At the r2SCAN on r2SCAN+rVV10 geometries level, a (10-10) slab in vacuum with 6 cation layers cleaved from bulk wurtzite GaN (space group P6_3mc) (p(2×1), clean surfaces, 1 Al on Ga sites per 33 Å², dopants in the top cation layer) (remark: not checked against measurements) shows a solution energy (taking up wurtzite AlN and giving off wurtzite GaN) of -0.064 eV per Al and a ΔE_vac(doped) − ΔE_vac(undoped) with ΔE_vac taken as dopant-side face minus far face of -0.09 eV.
At the ωB97M-V/SMD//B3LYP-D4 level, the intermediate on the aqueous H₂O₂ oxidation pathway for the In-As bond of the In(OH)₂(H₂O)-AsH₂ cluster representing InAs (6 further explicit waters, etchant at 1 mol/L, multistep oxidation; at this point: with the bond whole and a new group other than water on the metal) shows an In(central)–As(leaving) Wiberg index of 0.95, an intrinsic atomic orbital partial charge on the central indium atom of 1.25 e and an IAO atomic charge on the departing As atom of -0.16 e.
According to PBEsol ΔSCF on r2SCAN+rVV10 geometries, an F atom (bonded to Ti; accepting an H bond from O; one of 3 alike) of intact adsorbed TiF4 on amorphous HfO2 with 6.7 OH per nm² (coverage 0.84 per nm²) (remark: its lab check passed, but had no case like this; one small patch, and a learned potential made the glass; partly dissociated, with a bond stretched by over 18%; a bond of the surface opens) has a BE(F 1s) relative to E_vac of the surface prior to adsorption (single-line experimental calibration) of 689.43 eV.
At the r2SCAN+rVV10//rev-vdW-DF2 level, the reaction Cu(hfac)(cod)(g) + 3/2 Al(CH3)2Cl(g) + 7/3 H2(g) → CuAl(s) + 1/2 AlCl3(g) + cod(g) + 7/3 C2H2(g) + 2 CO(g) + 4/3 CH3(g) + 6 HF(g) (cod: 1,5-cyclooctadiene, hfac: hexafluoroacetylacetonate) (remark: this method missed its lab check, putting depositions too far uphill) shows a reaction energy from total electronic energies of 7.84 eV, a Gibbs free energy of reaction at 200 °C and 1 bar partial pressure of each gas of 1.43 eV, a Gibbs free energy of reaction at 300 °C and 1 bar partial pressure of each gas of 0.15 eV and a Gibbs free energy of reaction at 400 °C and 1 bar partial pressure of each gas of -1.11 eV.
At the rev-vdW-DF2//r2SCAN+rVV10 level, the reaction Ti* + 4 F* + NH3(g) → Ti vacancy + TiF4(NH3)(g) at a top Ti atom (originally bonded to 4 O and 2 F) on fluorinated anatase TiO₂(101), with 10.3 F per nm² (1.16 nm^2 surface supercell) (remark: not checked against measurements) shows an energy of the overall reaction per atom removed of 2.10 eV.
According to PBE0-D3(BJ)/SMD//B3LYP-D4, the aqueous cleavage of the Ti-O bond of Ti(OH)3-OTi(OH)3 (a cluster model of TiO2) by oxalic acid (3 further explicit waters, etchant at 1 mol/L, a path on which the metal first binds the new group) (remark: this method missed its lab check; includes the metal's uptake of water; the metal may hold too few waters; forms with a further bridge, which can be much lower, were left out) has a reactant-complex free energy at 25 °C, referenced to the free reactants of -10.0 kJ/mol, a G_rel of the 1st TS (forming Ti–O bond, 25 °C, zero at separated reactants) of 4.9 kJ/mol, a Gibbs free energy at 25 °C of intermediate Int1 (after the metal binds a new ligand other than water, before bond cleavage) referenced to the infinitely separated reactants of -20.2 kJ/mol, a second-intermediate free energy referenced to the free reactants (bond not yet broken, entering group other than water bonded to the metal, 25 °C) of -62.8 kJ/mol, a free energy of the third transition state (Ti-O bond breaking) with respect to the isolated reactants at 25 °C of -5.7 kJ/mol and a G(product complex) − G(separated reactants) at 25 °C of -39.9 kJ/mol.
At the PBEsol ΔSCF on r2SCAN+rVV10 geometries level, a surface F atom (bonded to 2 Al; level with the adsorbate-free surface's top heavy atom) beside reacted SiHCl3 (split into Cl2HSi (on O) and Cl (on Al)) on am-Al₂O₃ with a surface F concentration of 7.2 at./nm² (surface coverage 0.90 nm⁻²) (remark: its lab check passed, but had no case like this; one small patch, and a learned potential made the glass; the surface is metastable, as it has a lower form; other products may be lower) shows a BE(F 1s) relative to E_vac of the surface prior to adsorption (single-line experimental calibration) of 692.47 eV.
At the harmonic transition-state theory on rev-vdW-DF2 level, the reaction SiH₃CH₃* → SiH₂CH₃* + H* on Si-terminated MnP-type RhSi(011) (axes b < a < c) precovered with 12.6 Si per nm² (cell cross-section 1.58 nm^2) (remark: this method missed its lab check on clean surfaces' barriers; the search may have missed a lower arrangement of the layer) shows a 200 °C forward rate constant, log10(k/s⁻¹) of 6.2, a 300 °C forward rate constant, log10(k/s⁻¹) of 7.2, a 400 °C forward rate constant, log10(k/s⁻¹) of 7.8, a log10 of the reverse rate coefficient in s⁻¹ per surface site at 300 °C, for unit coverages of the reacting species of 1.4 and a log10 of the reaction probability per incident gas molecule at 300 °C of -4.9.
At the r2SCAN+rVV10 level, the reaction P-O + HCl → P-Cl + H-O of one molecule with one P-O bond in borophosphosilicate glass with three B and two P to 14 Si (modelled as Si28B6P4O75) (at one 1.57 Å bond picked as typical, with the attacked P bonded to 4 O, and the leaving O to 1 P and 1 Si at an angle of 123° to the bond, with the molecule beside it, before it reacts) (remark: the glass is a bond-switching model) shows a Bader charge on P at the site of attack of 3.77 e, a net atomic charge of the leaving O from Bader analysis of -1.59 e, a Bader effective charge of the Cl atom originating from the molecule of -0.47 e and a partial charge (Bader) on the transferred H of 0.43 e.
According to rev-vdW-DF2, a bilayer of GaSe-type Ga2SSe (S-Ga-Ga-Se from the bottom) on GaSe in AbbA BaaB stacking (site order bottom to top, uppercase = anion, coherently strained layers) (remark: not checked against measurements) has a VBM relative to the vacuum level above of -5.608 eV and a CBM energy referenced to the top-surface vacuum level of -4.199 eV.
According to RPBE, cobalt aluminide [Pm-3m] (compressive loading in the [100] direction, uniaxial stress state) (remark: past the first instability in r2SCAN) has a true compressive stress at 20% compression of 90.6 GPa, a true compressive stress at 22% compression of 102.3 GPa, a true compressive stress at 24% compression of 117.2 GPa, a true compressive stress at 26% compression of 135.6 GPa, a true compressive stress at 28% compression of 156.0 GPa and a true compressive stress at 30% compression of 179.1 GPa.
According to r²SCAN, a Zn atom (bonded to 4 O; 3.20 Å from the defect) at interstitial H (charge -1; as H on metal; nearest metals In at 1.8 Å, Zn at 2.5 Å, Zn at 2.6 Å, Zn at 2.7 Å and Zn at 3.2 Å) in amorphous In-Zn mixed oxide with a molar In-to-Zn ratio of 1:3 (remark: such values missed their lab check; a learned potential made the glass; usually not the lowest form at this charge) has a ⁶⁷Zn quadrupolar coupling constant C_Q of 19.2 MHz and a quadrupole asymmetry parameter η of 0.16.
According to r²SCAN, an O atom (bonded to 3 In; 2.94 Å from the defect) at an O vacancy holding one H (charge +1; as H on metal; the missing O was bonded to 2 In and 2 Zn; nearest metals Zn at 1.9 Å, In at 2.1 Å, In at 2.2 Å, Zn at 2.3 Å and Zn at 3.0 Å) in amorphous In-Zn mixed oxide with a molar In-to-Zn ratio of 1:1 (remark: such values missed their lab check; a learned potential made the glass) has a ¹⁷O C_Q of 2.37 MHz and a quadrupole asymmetry parameter η of 0.24.
According to transition-state theory with Eckart tunneling on r2SCAN-D4//ωB97X-D3(BJ), SiBr₂Cl₂ + HCl → SiBrCl₃ + HBr (gas-phase protonolysis) (remark: the same calculation in ωB97M-V missed its lab check on rates) has a log10 rate constant (cm3 molecule-1 s-1, 100 °C, high-P limit) of -34.0, a log10 rate constant (cm3 molecule-1 s-1, 200 °C, high-P limit) of -29.5, a log10 rate constant (cm3 molecule-1 s-1, 300 °C, high-P limit) of -26.6 and a log10 rate constant (cm3 molecule-1 s-1, 400 °C, high-P limit) of -24.6.
At the DD-PBE0 on HSE06 geometries level, a Ca–Zn defect pair (Ca_{Al}–Zn_{Al}) in aluminum nitride (charge 0, spin 1, about C1 symmetry, nucleus: Zn with 4 N at 1.98 to 2.04 Å, part of the defect, 3.96 Å from the atom with the most spin) shows a quadrupole coupling constant of ⁶⁷Zn of 22.2 MHz and a spin density integrated over the atom's Voronoi cell of 0.024 electrons.
According to LAK on r2SCAN geometries, an In atom (bonded to 5 O; 3.42 Å from the defect) at an O vacancy holding one H (charge +1; as H on metal; the missing O was bonded to 1 In and 3 Zn; nearest metals Zn at 1.9 Å, Zn at 1.9 Å, In at 2.4 Å, Zn at 2.8 Å and In at 3.0 Å) in amorphous In-Zn mixed oxide with a molar In-to-Zn ratio of 1:2 (remark: such values missed their lab check, which had only other elements; a learned potential made the glass; includes a lasting rearrangement of the glass) has a ¹¹⁵In quadrupolar coupling constant C_Q of -279 MHz.
At the HSE06 at r2SCAN's lattice level, a Be–Fe defect pair (Be_{Ga}–Fe_{Ga}) in beta-gallia (charge state 0, on 6-fold and 4-fold coordinated Ga sites, C1 symmetry) shows a ⟨d(Be–O)⟩ over 3 O neighbors of the defect Be of 1.588 Å.
At the B3LYP-D4/C-PCM level, the second transition state in the aqueous cleavage of the Si-Ge bond of SiF3-Ge(GeH3)3 (a cluster model of SiGe) by F⁻ (3 further explicit waters, etchant at 1 mol/L, associative path; at this point: Si-O forms) shows a length of the Si–Ge bond to the leaving group of 2.419 Å, a magnitude of the imaginary frequency ν‡ of 64 cm-1, a length of the partially formed Si-O bond of 2.673 Å and an angle θ between the incipient bond and the bond to the leaving group (LG) of 80 deg.
According to HSE, extra Ag atom at an interstitial site near the amorphous HfO₂/amorphous InGaZn₄O₇ interface (in a-InGaZn₄O₇, 3.7 Å from interface 2, nearest neighbours 4 O (q = +5) and 3 O + 3 Zn (q = +1)) (remark: one site in one model; includes a wider rearrangement of the stack; involves a charge at which the stack's own anions bond to each other; the defect moves or rebonds away from this site; its depth differs with its charge) has an effective correlation energy U (negative for negative-U behavior), charge state +3 of 0.71 eV and an effective correlation energy U (negative for negative-U behavior), charge state +2 of -0.81 eV.
According to GGA-PBEsol, Pd_4/O-TiN(111) (full O layer on the next N sites) (most stable configuration found, no reaction with the surface) (remark: the same calculation in r2SCAN+rVV10 missed its lab check; an idealized termination) has a binding energy per atom relative to isolated adatoms (positive = bound) of 0.70 eV, an energy to remove one atom from the cluster as an isolated adatom of 1.80 eV, a ΔE per atom relative to bulk metal of 1.97 eV, a cluster binding energy per atom with respect to atoms in vacuum (> 0 if bound) of 2.48 eV and an energy required to break up into separate 2- and 2-atom clusters on the surface of 2.25 eV.
At the binary-encounter-Bethe (BEB) theory on G0W0 levels//ωB97X-D3(BJ) level, gaseous VCp (name: (cyclopentadienyl)vanadium) (remark: not checked against measurements) shows a maximum total ionisation cross section by electron impact of 16.6 Å² and an electron energy at which the ionization cross section peaks of 68 eV.
At the RPBE//rev-vdW-DF2 level, SiH₃ on EtCp-covered Co/Si-terminated CoSi(100) (1.9 EtCp per nm²) (cell cross-section 1.56 nm^2) (remark: the same calculation in rev-vdW-DF2 missed its lab check on clean surfaces) shows an E_form using SiH₄ gas and H₂ gas as references of -0.60 eV.
At the PBEsol on r2SCAN geometries level, an extra Rh atom in amorphous LaAlO3 (charge +1, mean over cells) (remark: not checked against measurements; a learned potential made the glass) shows an E_m for migration 10 Å away from the lowest-energy site of 2.61 eV.
According to r²SCAN, a Ga atom (bonded to 4 O; 3.10 Å from the defect) at an O vacancy holding one H (charge +1; as H on metal; the missing O was bonded to 1 In and 2 Ga; nearest metals Ga at 1.7 Å, In at 2.1 Å, Ga at 2.3 Å, Ga at 3.2 Å and Ga at 3.4 Å) in amorphous In-Ga mixed oxide with a molar In-to-Ga ratio of 1:5 (remark: such values missed their lab check; a learned potential made the glass) has a ⁷¹Ga QCC (C_Q) of 11.7 MHz and a quadrupole asymmetry parameter η of 0.78.